First-principles data

ThIn2 (#191) | r2SCAN | energy of formation -0.40 eV/atom